Simulation summary

r²SCAN+D3(BJ) predicts that LaPb$_{3}$ [Pm$\bar{3}$m, No. 221] (on the lattice of LaSn3) (remark: doubtful: the k-mesh, or the interpolation on it, may be too coarse) has a N(E) within ~0.2 eV of E$_{F}$ of 0.608 states/eV per atom and an average band velocity magnitude at E$_{F}$ of 5.756 10⁵ m/s.
PBEsol predicts that Ti$_{5}$Al$_{2}$C$_{3}$ [R$\bar{3}$m, No. 166] (-1% uniaxial strain along [1-100]) has a N(E) within ~0.2 eV of E$_{F}$ of 0.312 states/eV per atom, an energy difference ΔE with respect to the unstrained lattice of 1.362 meV per atom and a uniaxial normal stress (compression negative) of -3.264 GPa.
rev-vdW-DF2 predicts that WFeS3Se [P3m1] (at 1.5 gigapascals) has a N(E) within ~0.2 eV of E$_{F}$ of 0.525 states/eV per atom, a spin polarization near E$_{F}$ of -41.77 % and a maximum local spin moment of 1.500 μB.
PBE predicts that CaPb$_{2}$ [P6$_{3}$/mmc, No. 194] (-2% biaxial strain in the (0001) plane) has a N(E) within ~0.2 eV of E$_{F}$ of 0.461 states/eV per atom.
PBE predicts that RuCo$_{3}$Si$_{4}$ [R3, No. 146] has a N(E) within ~0.2 eV of E$_{F}$ of 0.562 states/eV per atom, a spin polarization near E$_{F}$ of -48.98 % and a maximum local spin moment of 0.292 μB.
r²SCAN gives Co3Sn3Si [Cm] (+2% biaxial strain in the (001) plane) a N(E) within ~0.2 eV of E$_{F}$ of 0.569 states/eV per atom, an energy difference ΔE with respect to the unstrained lattice of 7.017 meV per atom and a mean in-plane stress σ$_{∥}$ (positive = tensile) of 3.220 GPa.
PBEsol gives Pb2ZnSeTe2 [P-3m1] (remark: doubtful) a N(E) within ~0.2 eV of E$_{F}$ of 0.040 states/eV per atom.
r²SCAN predicts that Pb2RuSnO6 [I4/m] has a N(E) within ~0.2 eV of E$_{F}$ of 0.355 states/eV per atom, a spin polarization near E$_{F}$ of -98.54 % and a maximum local spin moment of 1.429 μB.
PBEsol gives Ru (ruthenium) (at 2 GPa) a N(E) within ~0.2 eV of E$_{F}$ of 0.759 states/eV per atom, an average band velocity magnitude at E$_{F}$ of 7.053 10⁵ m/s and a m.p. of 2783 K. As measured, Ru (cph, P63/mmc) at ambient pressure has a melting point of 2583 K.
r²SCAN gives CaEuAl$_{8}$ [Cmmm, No. 65] (remark: doubtful) a N(E) within ~0.2 eV of E$_{F}$ of 0.293 states/eV per atom and a spin polarization near E$_{F}$ of 16.84 %.
optB88-vdW gives NaGaSSe [R3m, No. 160] a N(E) within ~0.2 eV of E$_{F}$ of 1.062 states/eV per atom and an average band velocity magnitude at E$_{F}$ of 2.208 10⁵ m/s.
PBE predicts that MoTiC$_{2}$ [P3m1, No. 156] (on the lattice of MoSiC2) has a N(E) within ~0.2 eV of E$_{F}$ of 0.510 states/eV per atom.